Relaxed structures from a DFT study of these cases:
- the etch step (*Si)2(*SiCl)SiCl + ClF3(g) → (*Si)2SiClF + *SiCl(ClF2) (ClF3 breaking the Si-Si dimer bond) on Si(100)-(2×1), with one Cl on each dimer atom
- the etch step ClF3(g) → ClF (near the surface, with no covalent bond to it) + F (held as an anion, near the surface but with no covalent bond to it) + F (on the site's own Si), with the surface's Si-Si parted (the first reaction of ClF3 near the Si-Si dimer bond of (*Si)2(*SiCl)SiCl) on Si(100)-(2×1), with one Cl on each dimer atom

They can include metastable forms, forms that only their symmetry keeps from distorting, and reference structures, such as a clean host or a free molecule. Many lattices were held, and may come from another functional. Learned potentials proposed many of the starting structures, and made any amorphous part.

A slab (9 Cl, 3 F, 16 H and 56 Si atoms), relaxed in r2SCAN+rVV10 with the first 32 atoms held:
84
Lattice="10.8715 0 0 0 10.8715 0 0 0 27.5" pbc="T T F"
H 0.805 0.805 6.004
H 6.24 0.804 6
H 1.913 1.913 6.004
H 7.35 1.914 6
H 3.523 3.523 6.004
H 8.958 3.522 6
H 4.63 4.63 6.004
H 10.068 4.632 6
H 0.804 6.24 6
H 6.241 6.241 6.004
H 1.914 7.35 6
H 7.348 7.348 6.004
H 3.522 8.958 6
H 8.959 8.959 6.004
H 4.632 10.068 6
H 10.066 10.066 6.004
Si 0 0 6.927
Si 5.436 0 6.927
Si 2.718 2.718 6.927
Si 8.154 2.718 6.927
Si 0 5.436 6.927
Si 5.436 5.436 6.927
Si 2.718 8.154 6.927
Si 8.154 8.154 6.927
Si 4.077 1.359 8.286
Si 9.513 1.359 8.286
Si 1.359 4.077 8.286
Si 6.795 4.077 8.286
Si 4.077 6.795 8.286
Si 9.513 6.795 8.286
Si 1.359 9.513 8.286
Si 6.795 9.513 8.286
Si 8.13 0.028 9.638
Si 5.456 2.701 9.643
Si 10.844 2.742 9.638
Si 8.171 5.415 9.643
Si 2.702 5.456 9.644
Si 0.028 8.129 9.639
Si 5.416 8.17 9.643
Si 2.742 10.844 9.639
Si 1.356 1.356 10.902
Si 4.085 4.082 10.932
Si 6.79 6.788 10.931
Si 9.516 9.516 10.902
Si 6.793 1.366 11.075
Si 9.506 4.079 11.075
Si 1.367 6.793 11.076
Si 4.078 9.504 11.075
Si 0 -0.001 12.223
Si 2.707 2.714 12.221
Si 8.161 8.162 12.219
Si 5.438 5.434 12.28
Si 8.144 2.728 12.481
Si -0.001 5.437 12.463
Si 2.732 8.139 12.483
Si 5.439 10.867 12.461
Si 9.578 1.292 13.7
Si 3.997 1.414 13.692
Si 1.42 4.004 13.702
Si 9.446 6.87 13.697
Si 6.868 9.442 13.701
Si 1.293 9.575 13.699
Si 6.739 4.151 13.775
Si 4.152 6.726 13.774
Si 2.202 0.499 14.913
Si 0.498 2.208 14.914
Si 4.901 3.206 14.917
Si 10.371 8.663 14.913
Si 8.663 10.369 14.91
Si 3.182 4.925 14.959
Si 7.684 5.964 14.965
Si 5.957 7.681 14.967
F 5.476 5.379 16.722
Cl 5.358 2.355 16.785
Cl 2.454 5.405 16.824
Cl 8.483 5.468 16.801
Cl 5.44 8.431 16.809
Cl 8.205 0.001 16.853
Cl 0.007 2.657 16.86
Cl 0.005 8.211 16.854
Cl 2.648 10.869 16.858
Cl 5.569 4.582 18.364
F 5.697 6.066 19.037
F 5.656 3.864 19.901

A slab (9 Cl, 3 F, 16 H and 56 Si atoms), relaxed in r2SCAN+rVV10 with the first 32 atoms held:
84
Lattice="10.8715 0 0 0 10.8715 0 0 0 27.5" pbc="T T F"
H 0.805 0.805 6.004
H 6.24 0.804 6
H 1.913 1.913 6.004
H 7.35 1.914 6
H 3.523 3.523 6.004
H 8.958 3.522 6
H 4.63 4.63 6.004
H 10.068 4.632 6
H 0.804 6.24 6
H 6.241 6.241 6.004
H 1.914 7.35 6
H 7.348 7.348 6.004
H 3.522 8.958 6
H 8.959 8.959 6.004
H 4.632 10.068 6
H 10.066 10.066 6.004
Si 0 0 6.927
Si 5.436 0 6.927
Si 2.718 2.718 6.927
Si 8.154 2.718 6.927
Si 0 5.436 6.927
Si 5.436 5.436 6.927
Si 2.718 8.154 6.927
Si 8.154 8.154 6.927
Si 4.077 1.359 8.286
Si 9.513 1.359 8.286
Si 1.359 4.077 8.286
Si 6.795 4.077 8.286
Si 4.077 6.795 8.286
Si 9.513 6.795 8.286
Si 1.359 9.513 8.286
Si 6.795 9.513 8.286
Si 8.132 0.022 9.641
Si 5.457 2.696 9.64
Si 10.849 2.74 9.64
Si 8.176 5.414 9.641
Si 2.695 5.459 9.641
Si 0.022 8.131 9.641
Si 5.414 8.176 9.64
Si 2.74 10.849 9.641
Si 1.358 1.359 10.917
Si 4.076 4.078 10.917
Si 6.795 6.796 10.918
Si 9.513 9.512 10.917
Si 6.795 1.361 11.073
Si 9.515 4.078 11.075
Si 1.358 6.795 11.076
Si 4.077 9.512 11.074
Si 0 0 12.236
Si 2.715 2.721 12.236
Si 5.433 5.438 12.238
Si 8.154 8.154 12.238
Si 5.438 0 12.468
Si 8.155 2.718 12.469
Si -0.001 5.437 12.474
Si 2.718 8.153 12.471
Si 9.579 1.293 13.717
Si 4.006 1.422 13.711
Si 1.426 4.012 13.722
Si 6.734 4.149 13.715
Si 4.145 6.731 13.722
Si 9.443 6.861 13.722
Si 6.864 9.449 13.716
Si 1.292 9.579 13.717
Si 2.212 0.504 14.931
Si 0.502 2.215 14.93
Si 4.932 3.222 14.909
Si 3.224 4.934 14.935
Si 7.642 5.946 14.937
Si 5.935 7.662 14.935
Si 10.369 8.657 14.93
Si 8.66 10.369 14.933
Cl 5.436 2.656 16.838
Cl 2.705 0.013 16.864
Cl 8.171 -0.001 16.865
Cl 0.002 2.71 16.862
Cl 2.753 5.409 16.879
Cl 8.126 5.436 16.87
Cl 0 8.151 16.859
Cl 5.434 8.19 16.852
F 5.371 5.887 18.989
Cl 5.438 4.238 19.49
F 5.516 2.63 20.11
F 5.493 4.768 21.02

A slab (9 Cl, 3 F, 16 H and 56 Si atoms), relaxed in r2SCAN+rVV10 with the first 32 atoms held:
84
Lattice="10.8715 0 0 0 10.8715 0 0 0 27.5" pbc="T T F"
H 0.805 0.805 6.004
H 6.24 0.804 6
H 1.913 1.913 6.004
H 7.35 1.914 6
H 3.523 3.523 6.004
H 8.958 3.522 6
H 4.63 4.63 6.004
H 10.068 4.632 6
H 0.804 6.24 6
H 6.241 6.241 6.004
H 1.914 7.35 6
H 7.348 7.348 6.004
H 3.522 8.958 6
H 8.959 8.959 6.004
H 4.632 10.068 6
H 10.066 10.066 6.004
Si 0 0 6.927
Si 5.436 0 6.927
Si 2.718 2.718 6.927
Si 8.154 2.718 6.927
Si 0 5.436 6.927
Si 5.436 5.436 6.927
Si 2.718 8.154 6.927
Si 8.154 8.154 6.927
Si 4.077 1.359 8.286
Si 9.513 1.359 8.286
Si 1.359 4.077 8.286
Si 6.795 4.077 8.286
Si 4.077 6.795 8.286
Si 9.513 6.795 8.286
Si 1.359 9.513 8.286
Si 6.795 9.513 8.286
Si 8.13 0.024 9.643
Si 10.864 2.728 9.631
Si 8.149 5.421 9.637
Si 2.702 5.458 9.642
Si 0.017 8.139 9.635
Si 5.429 8.152 9.649
Si 2.743 10.865 9.64
Si 5.458 2.694 9.65
Si 1.378 1.378 10.943
Si 4.08 4.08 10.933
Si 9.507 9.513 10.92
Si 9.485 4.052 11.01
Si 6.772 6.758 10.98
Si 4.113 9.538 11.039
Si 6.791 1.351 11.087
Si 1.361 6.805 11.055
Si 8.136 8.164 12.247
Si 0.014 10.869 12.232
Si 2.72 2.767 12.282
Si 5.423 5.362 12.342
Si 10.794 5.44 12.364
Si 2.746 8.202 12.4
Si 8.186 2.697 12.458
Si 5.445 10.862 12.499
Si 1.272 4.048 13.649
Si 9.594 1.263 13.728
Si 4.006 1.438 13.738
Si 4.147 6.828 13.694
Si 9.432 6.834 13.67
Si 1.338 9.585 13.686
Si 6.799 4.059 13.802
Si 6.903 9.455 13.783
Si 2.207 0.515 14.94
Si 0.488 2.228 14.935
Si 2.771 5.355 14.873
Si 10.456 8.573 14.853
Si 7.678 5.928 14.959
Si 5.962 7.651 14.969
Si 8.8 10.286 14.961
F 3.819 4.099 15.097
Si 5.487 2.606 15.167
Cl 6.258 0.885 15.991
Cl 2.351 5.842 16.787
Cl 0.059 8.08 16.783
Cl 2.683 0.041 16.881
Cl 0.028 2.781 16.856
Cl 8.235 5.536 16.888
Cl 5.463 8.103 16.903
Cl 8.835 10.581 17.004
Cl 5.137 3.789 17.104
F 6.509 3.085 17.757
F 5.198 4.702 18.799

A slab (9 Cl, 3 F, 16 H and 56 Si atoms), relaxed in r2SCAN+rVV10 with the first 32 atoms held:
84
Lattice="10.8715 0 0 0 10.8715 0 0 0 27.5" pbc="T T F"
H 0.805 0.805 6.004
H 6.24 0.804 6
H 1.913 1.913 6.004
H 7.35 1.914 6
H 3.523 3.523 6.004
H 8.958 3.522 6
H 4.63 4.63 6.004
H 10.068 4.632 6
H 0.804 6.24 6
H 6.241 6.241 6.004
H 1.914 7.35 6
H 7.348 7.348 6.004
H 3.522 8.958 6
H 8.959 8.959 6.004
H 4.632 10.068 6
H 10.066 10.066 6.004
Si 0 0 6.927
Si 5.436 0 6.927
Si 2.718 2.718 6.927
Si 8.154 2.718 6.927
Si 0 5.436 6.927
Si 5.436 5.436 6.927
Si 2.718 8.154 6.927
Si 8.154 8.154 6.927
Si 4.077 1.359 8.286
Si 9.513 1.359 8.286
Si 1.359 4.077 8.286
Si 6.795 4.077 8.286
Si 4.077 6.795 8.286
Si 9.513 6.795 8.286
Si 1.359 9.513 8.286
Si 6.795 9.513 8.286
Si 8.125 0.025 9.639
Si 5.452 2.698 9.643
Si 10.856 2.738 9.644
Si 8.182 5.411 9.638
Si 2.697 5.453 9.644
Si 0.023 8.126 9.639
Si 5.41 8.182 9.639
Si 2.738 10.855 9.642
Si 1.366 1.365 10.932
Si 4.071 4.071 10.931
Si 6.8 6.8 10.901
Si 9.51 9.512 10.902
Si 6.786 1.362 11.075
Si 9.52 4.077 11.075
Si 1.36 6.789 11.076
Si 4.074 9.521 11.075
Si 5.442 5.449 12.219
Si 8.154 8.156 12.223
Si 10.863 10.866 12.221
Si 2.72 2.718 12.28
Si 5.424 0.011 12.482
Si 8.156 2.716 12.462
Si 0.011 5.426 12.484
Si 2.716 8.158 12.462
Si 9.581 1.288 13.699
Si 6.741 4.162 13.693
Si 4.15 6.736 13.698
Si 9.449 6.866 13.702
Si 6.859 9.448 13.7
Si 1.285 9.583 13.701
Si 4.003 1.418 13.776
Si 1.425 4.005 13.771
Si 4.947 3.259 14.916
Si 7.656 5.956 14.918
Si 5.943 7.657 14.916
Si 10.361 8.661 14.916
Si 8.651 10.367 14.91
Si 2.189 0.476 14.968
Si 0.47 2.201 14.966
Si 3.226 4.977 14.953
F 2.764 2.701 16.731
Cl 10.585 2.717 16.806
Cl 5.793 2.809 16.789
Cl 2.742 5.722 16.811
Cl 2.683 10.566 16.812
Cl 8.136 10.836 16.847
Cl 8.159 5.506 16.861
Cl 5.492 8.15 16.861
Cl 10.806 8.161 16.861
Cl 3.563 2.655 18.373
F 2.079 2.566 19.052
F 4.282 2.619 19.913

A slab (9 Cl, 3 F, 16 H and 56 Si atoms), relaxed in r2SCAN+rVV10 with the first 32 atoms held:
84
Lattice="10.8715 0 0 0 10.8715 0 0 0 27.5" pbc="T T F"
H 0.805 0.805 6.004
H 6.24 0.804 6
H 1.913 1.913 6.004
H 7.35 1.914 6
H 3.523 3.523 6.004
H 8.958 3.522 6
H 4.63 4.63 6.004
H 10.068 4.632 6
H 0.804 6.24 6
H 6.241 6.241 6.004
H 1.914 7.35 6
H 7.348 7.348 6.004
H 3.522 8.958 6
H 8.959 8.959 6.004
H 4.632 10.068 6
H 10.066 10.066 6.004
Si 0 0 6.927
Si 5.436 0 6.927
Si 2.718 2.718 6.927
Si 8.154 2.718 6.927
Si 0 5.436 6.927
Si 5.436 5.436 6.927
Si 2.718 8.154 6.927
Si 8.154 8.154 6.927
Si 4.077 1.359 8.286
Si 9.513 1.359 8.286
Si 1.359 4.077 8.286
Si 6.795 4.077 8.286
Si 4.077 6.795 8.286
Si 9.513 6.795 8.286
Si 1.359 9.513 8.286
Si 6.795 9.513 8.286
Si 8.129 0.023 9.642
Si 5.45 2.698 9.639
Si 10.855 2.737 9.646
Si 8.184 5.409 9.641
Si 2.696 5.458 9.643
Si 0.025 8.125 9.635
Si 5.412 8.177 9.643
Si 2.735 10.857 9.641
Si 1.363 1.362 10.934
Si 4.064 4.069 10.923
Si 6.798 6.791 10.909
Si 9.513 9.502 10.903
Si 6.781 1.362 11.07
Si 9.526 4.078 11.082
Si 1.363 6.797 11.077
Si 4.074 9.521 11.071
Si 5.433 5.426 12.228
Si 8.157 8.148 12.227
Si -0.001 10.85 12.226
Si 2.715 2.725 12.272
Si 5.424 0.007 12.477
Si 8.145 2.719 12.455
Si 0.011 5.448 12.49
Si 2.713 8.166 12.472
Si 9.543 1.257 13.671
Si 6.749 4.17 13.709
Si 4.185 6.767 13.658
Si 9.452 6.874 13.722
Si 6.858 9.44 13.695
Si 1.293 9.585 13.735
Si 4.008 1.434 13.756
Si 1.406 4 13.754
Si 0.418 2.185 14.905
Si 7.664 5.957 14.941
Si 5.949 7.656 14.927
Si 10.364 8.665 14.944
Si 8.643 10.354 14.922
Si 2.184 0.523 14.958
Si 5.033 3.198 14.969
Si 3.036 4.471 15.405
Cl 2.853 6.243 16.437
F 2.599 3.442 16.61
Cl 5.714 2.58 16.814
Cl 10.569 2.658 16.767
Cl 5.538 8.252 16.849
Cl 2.654 0.023 16.897
Cl 8.16 5.473 16.87
Cl 10.796 8.177 16.888
Cl 8.162 10.822 16.861
F 0.524 5.29 18.496
Cl 2.033 3.937 19.037
F 1.751 4.246 20.596

A slab (9 Cl, 3 F, 16 H and 56 Si atoms), relaxed in r2SCAN+rVV10 with the first 32 atoms held:
84
Lattice="10.8715 0 0 0 10.8715 0 0 0 27.5" pbc="T T F"
H 0.805 0.805 6.004
H 6.24 0.804 6
H 1.913 1.913 6.004
H 7.35 1.914 6
H 3.523 3.523 6.004
H 8.958 3.522 6
H 4.63 4.63 6.004
H 10.068 4.632 6
H 0.804 6.24 6
H 6.241 6.241 6.004
H 1.914 7.35 6
H 7.348 7.348 6.004
H 3.522 8.958 6
H 8.959 8.959 6.004
H 4.632 10.068 6
H 10.066 10.066 6.004
Si 0 0 6.927
Si 5.436 0 6.927
Si 2.718 2.718 6.927
Si 8.154 2.718 6.927
Si 0 5.436 6.927
Si 5.436 5.436 6.927
Si 2.718 8.154 6.927
Si 8.154 8.154 6.927
Si 4.077 1.359 8.286
Si 9.513 1.359 8.286
Si 1.359 4.077 8.286
Si 6.795 4.077 8.286
Si 4.077 6.795 8.286
Si 9.513 6.795 8.286
Si 1.359 9.513 8.286
Si 6.795 9.513 8.286
Si 8.129 0.027 9.639
Si 5.456 2.701 9.643
Si 10.844 2.741 9.639
Si 8.171 5.414 9.643
Si 2.702 5.456 9.643
Si 0.028 8.128 9.638
Si 5.416 8.171 9.643
Si 2.742 10.843 9.639
Si 1.356 1.354 10.902
Si 4.081 4.082 10.931
Si 6.788 6.787 10.93
Si 9.516 9.515 10.902
Si 6.794 1.366 11.075
Si 9.506 4.077 11.076
Si 1.366 6.791 11.075
Si 4.079 9.504 11.075
Si 2.709 2.709 12.22
Si 8.164 8.156 12.219
Si 0 10.87 12.224
Si 5.435 5.436 12.279
Si 5.433 0.002 12.46
Si 8.141 2.73 12.483
Si 0.003 5.432 12.462
Si 2.729 8.141 12.481
Si 9.578 1.294 13.702
Si 4.003 1.426 13.699
Si 1.427 4.001 13.701
Si 9.452 6.866 13.698
Si 6.876 9.456 13.692
Si 1.294 9.577 13.7
Si 6.721 4.143 13.773
Si 4.135 6.718 13.775
Si 2.21 0.499 14.91
Si 0.501 2.206 14.915
Si 5.972 7.664 14.917
Si 10.373 8.661 14.912
Si 8.67 10.37 14.916
Si 4.917 3.186 14.966
Si 3.191 4.904 14.968
Si 7.691 5.944 14.956
F 5.411 5.481 16.713
Cl 5.439 2.426 16.803
Cl 2.404 5.406 16.807
Cl 8.428 5.461 16.818
Cl 5.51 8.507 16.787
Cl -0.001 2.653 16.859
Cl 10.863 8.211 16.858
Cl 2.668 10.863 16.852
Cl 8.222 10.857 16.864
Cl 5.335 6.263 18.361
F 5.228 4.773 19.019
F 5.265 6.963 19.906

A slab (9 Cl, 3 F, 16 H and 56 Si atoms), relaxed in r2SCAN+rVV10 with the first 32 atoms held:
84
Lattice="10.8715 0 0 0 10.8715 0 0 0 27.5" pbc="T T F"
H 0.805 0.805 6.004
H 6.24 0.804 6
H 1.913 1.913 6.004
H 7.35 1.914 6
H 3.523 3.523 6.004
H 8.958 3.522 6
H 4.63 4.63 6.004
H 10.068 4.632 6
H 0.804 6.24 6
H 6.241 6.241 6.004
H 1.914 7.35 6
H 7.348 7.348 6.004
H 3.522 8.958 6
H 8.959 8.959 6.004
H 4.632 10.068 6
H 10.066 10.066 6.004
Si 0 0 6.927
Si 5.436 0 6.927
Si 2.718 2.718 6.927
Si 8.154 2.718 6.927
Si 0 5.436 6.927
Si 5.436 5.436 6.927
Si 2.718 8.154 6.927
Si 8.154 8.154 6.927
Si 4.077 1.359 8.286
Si 9.513 1.359 8.286
Si 1.359 4.077 8.286
Si 6.795 4.077 8.286
Si 4.077 6.795 8.286
Si 9.513 6.795 8.286
Si 1.359 9.513 8.286
Si 6.795 9.513 8.286
Si 8.129 0.028 9.639
Si 5.456 2.703 9.643
Si 10.844 2.742 9.639
Si 8.17 5.415 9.644
Si 2.702 5.456 9.643
Si 0.028 8.129 9.637
Si 5.416 8.171 9.643
Si 2.741 10.845 9.638
Si 1.357 1.357 10.904
Si 4.083 4.084 10.932
Si 6.788 6.789 10.932
Si 9.519 9.517 10.901
Si 6.794 1.369 11.074
Si 9.506 4.079 11.076
Si 1.366 6.793 11.074
Si 4.079 9.507 11.074
Si 0 0.002 12.225
Si 2.711 2.711 12.222
Si 8.167 8.159 12.216
Si 5.435 5.438 12.282
Si 5.432 0.006 12.459
Si 8.141 2.733 12.483
Si 0.003 5.435 12.462
Si 2.728 8.145 12.48
Si 9.578 1.297 13.701
Si 4.005 1.429 13.702
Si 1.427 4.004 13.7
Si 9.454 6.87 13.698
Si 6.877 9.459 13.685
Si 1.296 9.581 13.701
Si 6.722 4.146 13.776
Si 4.132 6.722 13.775
Si 2.209 0.504 14.912
Si 0.501 2.21 14.914
Si 5.974 7.668 14.909
Si 10.374 8.665 14.912
Si 8.669 10.373 14.913
Si 4.916 3.192 14.968
Si 3.189 4.909 14.968
Si 7.692 5.952 14.954
F 5.406 5.502 16.686
Cl 5.427 2.442 16.813
Cl 2.4 5.401 16.809
Cl 8.421 5.487 16.824
Cl 5.523 8.523 16.778
Cl 2.663 0.006 16.858
Cl 10.868 2.659 16.857
Cl 10.866 8.217 16.859
Cl 8.214 10.864 16.858
Cl 5.332 6.296 18.333
F 5.202 4.81 19.001
F 5.264 7.011 19.871

A slab (9 Cl, 3 F, 16 H and 56 Si atoms), relaxed in r2SCAN+rVV10 with the first 32 atoms held:
84
Lattice="10.8715 0 0 0 10.8715 0 0 0 27.5" pbc="T T F"
H 0.805 0.805 6.004
H 6.24 0.804 6
H 1.913 1.913 6.004
H 7.35 1.914 6
H 3.523 3.523 6.004
H 8.958 3.522 6
H 4.63 4.63 6.004
H 10.068 4.632 6
H 0.804 6.24 6
H 6.241 6.241 6.004
H 1.914 7.35 6
H 7.348 7.348 6.004
H 3.522 8.958 6
H 8.959 8.959 6.004
H 4.632 10.068 6
H 10.066 10.066 6.004
Si 0 0 6.927
Si 5.436 0 6.927
Si 2.718 2.718 6.927
Si 8.154 2.718 6.927
Si 0 5.436 6.927
Si 5.436 5.436 6.927
Si 2.718 8.154 6.927
Si 8.154 8.154 6.927
Si 4.077 1.359 8.286
Si 9.513 1.359 8.286
Si 1.359 4.077 8.286
Si 6.795 4.077 8.286
Si 4.077 6.795 8.286
Si 9.513 6.795 8.286
Si 1.359 9.513 8.286
Si 6.795 9.513 8.286
Si 8.131 0.022 9.64
Si 5.458 2.695 9.641
Si 10.849 2.741 9.641
Si 8.176 5.414 9.641
Si 2.696 5.457 9.64
Si 0.022 8.131 9.641
Si 5.415 8.175 9.641
Si 2.74 10.85 9.64
Si 1.359 1.36 10.916
Si 4.077 4.077 10.918
Si 6.797 6.794 10.919
Si 9.51 9.511 10.916
Si 6.797 1.359 11.075
Si 9.512 4.077 11.076
Si 1.359 6.792 11.073
Si 4.078 9.513 11.073
Si 10.868 0.002 12.233
Si 2.716 2.72 12.238
Si 5.438 5.435 12.238
Si 8.155 8.153 12.24
Si 5.439 -0.001 12.469
Si 8.154 2.718 12.473
Si 0 5.434 12.473
Si 2.721 8.151 12.464
Si 9.581 1.293 13.72
Si 4.018 1.43 13.714
Si 1.426 4.011 13.724
Si 6.728 4.142 13.722
Si 4.146 6.729 13.715
Si 9.448 6.86 13.721
Si 6.862 9.446 13.721
Si 1.289 9.573 13.704
Si 2.215 0.5 14.902
Si 0.508 2.21 14.936
Si 4.928 3.226 14.937
Si 3.219 4.942 14.934
Si 7.651 5.939 14.932
Si 5.939 7.65 14.935
Si 10.37 8.659 14.931
Si 8.66 10.369 14.93
Cl 2.721 10.793 16.827
Cl 0.04 2.675 16.882
Cl 5.42 2.715 16.868
Cl 8.155 5.437 16.861
Cl 2.716 5.469 16.85
Cl 5.444 8.144 16.867
Cl 10.87 8.176 16.866
Cl 8.171 10.867 16.864
F 2.717 3.134 18.989
Cl 2.932 1.49 19.463
F 3.167 10.758 20.053
F 3.191 2.022 20.972

A slab (9 Cl, 3 F, 16 H and 56 Si atoms), relaxed in r2SCAN+rVV10 with the first 32 atoms held:
84
Lattice="10.8715 0 0 0 10.8715 0 0 0 27.5" pbc="T T F"
H 0.805 0.805 6.004
H 6.24 0.804 6
H 1.913 1.913 6.004
H 7.35 1.914 6
H 3.523 3.523 6.004
H 8.958 3.522 6
H 4.63 4.63 6.004
H 10.068 4.632 6
H 0.804 6.24 6
H 6.241 6.241 6.004
H 1.914 7.35 6
H 7.348 7.348 6.004
H 3.522 8.958 6
H 8.959 8.959 6.004
H 4.632 10.068 6
H 10.066 10.066 6.004
Si 0 0 6.927
Si 5.436 0 6.927
Si 2.718 2.718 6.927
Si 8.154 2.718 6.927
Si 0 5.436 6.927
Si 5.436 5.436 6.927
Si 2.718 8.154 6.927
Si 8.154 8.154 6.927
Si 4.077 1.359 8.286
Si 9.513 1.359 8.286
Si 1.359 4.077 8.286
Si 6.795 4.077 8.286
Si 4.077 6.795 8.286
Si 9.513 6.795 8.286
Si 1.359 9.513 8.286
Si 6.795 9.513 8.286
Si 8.131 0.026 9.643
Si 10.859 2.73 9.633
Si 8.148 5.418 9.636
Si 2.701 5.457 9.641
Si 0.021 8.138 9.635
Si 5.428 8.158 9.641
Si 2.744 10.857 9.645
Si 5.457 2.698 9.651
Si 1.378 1.377 10.938
Si 4.078 4.083 10.937
Si 9.513 9.515 10.916
Si 9.473 4.047 11.019
Si 6.778 6.776 10.962
Si 4.108 9.516 11.048
Si 6.793 1.358 11.084
Si 1.362 6.801 11.057
Si 0.011 0.005 12.232
Si 8.152 8.161 12.24
Si 2.719 2.76 12.282
Si 5.413 5.41 12.317
Si 10.79 5.439 12.359
Si 2.756 8.166 12.428
Si 8.164 2.703 12.484
Si 5.462 10.847 12.479
Si 1.266 4.051 13.642
Si 9.581 1.252 13.744
Si 4.022 1.402 13.713
Si 9.448 6.839 13.675
Si 1.352 9.591 13.669
Si 6.792 4.165 13.772
Si 4.155 6.796 13.756
Si 6.905 9.444 13.759
Si 10.483 8.58 14.837
Si 2.216 0.518 14.928
Si 0.487 2.22 14.92
Si 2.81 5.264 14.913
Si 7.687 5.978 14.981
Si 5.97 7.678 14.992
Si 8.791 10.25 14.953
Si 5.449 2.733 15.056
F 3.653 3.841 15.102
Cl 6.618 1.276 15.895
F 5.341 5.33 16.121
Cl 2.291 5.736 16.808
Cl 0.145 8.118 16.763
Cl 2.725 0.077 16.867
Cl 0.014 2.711 16.859
Cl 8.372 5.494 16.855
Cl 5.48 8.344 16.87
Cl 8.701 10.406 17.016
Cl 5.266 3.712 17.204
F 5.17 2.27 18.133
